DFT (r2SCAN) run on AgCaZn₄ (F4̄3m, #216) finished: plasma frequency = 4.83 eV, rms Fermi velocity = 5.73 ×10⁵ m/s, resistivity times mean free path = 13.3 ×10⁻¹⁶ Ω m²